Simulation summary

adsorbate-free Mo(110) surface, ordered monolayer of the carboxylic acid C13H23F3O2 (R-COOH → RCOO* + ½ H2, R = 12,12,12-trifluorododecyl), 4.09 molecules per nm², 2 per cell
functional: optB88-vdW on rev-vdW-DF2 geometries
remark: not checked against measurements; noisy by about 0.05 eV
work function of the uncoated surface: 4.85 eV

AlCl2 adsorbed on Al-terminated Al3Ti(110)
functional: r2SCAN+rVV10//rev-vdW-DF2
remark: the same calculation in rev-vdW-DF2 missed its lab check
formation energy (against Al(s), HCl(g) and H2(g)): -3.56 eV

T-phase (P4mm) KNbO3 (001) layer between two grounded Pt (001) contacts, 17 cation planes thick, ending in NbO2, fcc Pt strained to fit the film, abrupt single-domain model, planes counted from the interface that the polarization points away from
functional: r2SCAN+rVV10
remark: not checked against measurements
density of states at the Fermi level in cation plane 7: 0.013 per eV per cation
density of states at the Fermi level in cation plane 8: 0.00048 per eV per cation
density of states at the Fermi level in cation plane 9: 0.049 per eV per cation
density of states at the Fermi level in cation plane 10: 0.0013 per eV per cation
density of states at the Fermi level in cation plane 11: 0.12 per eV per cation
density of states at the Fermi level in cation plane 12: 0.0028 per eV per cation

amorphous In-Ga-Zn-O (In:Ga:Zn = 2:3:1), Ga atom (bonded to 5 O; 3.55 Å from the defect) at an O vacancy holding one H (charge +1; as H on metal; the missing O was bonded to 1 In and 2 Ga; nearest metals Ga at 1.7 Å, In at 2.0 Å, Ga at 2.8 Å, Ga at 2.9 Å and Ga at 3.3 Å)
functional: HSE06 on r2SCAN geometries
remark: such values missed their lab check; a learned potential made the glass
quadrupole coupling C_Q of ⁷¹Ga: -12.2 MHz

CH2NH adspecies on the Si termination of Mo3Si(110)
functional: rev-vdW-DF2
remark: this method missed its lab check
adsorption energy (negative if bound): -1.70 eV
formation energy (against CH4(g), NH3(g) and H2(g)): 0.71 eV

monoclinic HZO (HfZrO4) (No. 7), Al_{Hf}–Vac_{O}, polar orthorhombic phase, Hf and Zr in alternate (001) planes, charge +2, spin 1/2, on the O site with 2 Hf and 2 Zr at a mean 2.19 Å, about C1 symmetry, nucleus: Zr with 6 O at 2.01 to 2.23 Å, 3.22 Å from the atom with the most spin
functional: r2SCAN on HSE06 geometries
remark: the isotropic part lacks core polarization; in a test radical the isotropic part was over 25% off the all-electron value
axial ⁹¹Zr hyperfine coupling b (A∥ = a + 2b): 0.21 MHz

gas-phase reaction Ag(OEt) → Ag(OH) + C2H4
functional: PBE0-D3(BJ)//ωB97M-V
remark: not checked against measurements
activation enthalpy at 298 K (one step): 184.5 kJ/mol

cubic Ag2Na (No. 227), r2SCAN structure
functional: r2SCAN + Boltzmann transport with a constant mean free path
remark: this method missed its lab check
apparent carrier density from the size of the mean Hall coefficient at 295 K: 3.65 ×10²² cm⁻³
Hall mobility at 295 K per nm of mean free path: 1.25 cm²/(V s)